DFT results

Sc2Pd2Sn (P4/mbm), (1 0 0) surface plane, 15.0 Å thin film by rev-vdW-DF2 → DOS near E_F (about ±0.2 eV) 0.543 states/eV per atom
NiSi2, (311) film, about 15 Å thick, with Al for the outermost Si by DFT-HSE06 → DOS near E_F (about ±0.2 eV) 0.252 states/eV per atom
HfTaC2 (P4/nmm), (0 0 1) surface plane, 9.0 Å thin film by optB88-vdW → DOS near E_F (about ±0.2 eV) 0.278 states/eV per atom
MoRuIrO6 (P3m1) by optB88-vdW → DOS near E_F (about ±0.2 eV) 0.290 states/eV per atom, spin polarization around the Fermi energy -6.59 %, maximum local spin moment 1.601 μB
Ca3RhSn3 (C2/m), (110) surface, 8.4 Å film by DFT-r2SCAN → DOS near E_F (about ±0.2 eV) 0.397 states/eV per atom
Au2Ag3 (C2/m) by DFT-r2SCAN → DOS near E_F (about ±0.2 eV) 0.249 states/eV per atom
MgGa (P-6m2), (11-20) surface plane, 9.5 Å thin film by DFT-HSE06 (remark: doubtful) → DOS near E_F (about ±0.2 eV) 0.328 states/eV per atom
Ti4InC2P (P-6m2), (11-20) surface plane, 7.8 Å thin film by DFT-PBEsol → DOS near E_F (about ±0.2 eV) 0.574 states/eV per atom